* LaNi2Ga intermetallic (P63/mmc): r2SCAN electronic density of states near the Fermi level (within about 0.2 eV) 0.687 states/eV per atom